Simulation summary

When Mn3BeSi4 in P4/mmm is calculated with PBEsol, the volume is 10.8 Å³ per atom.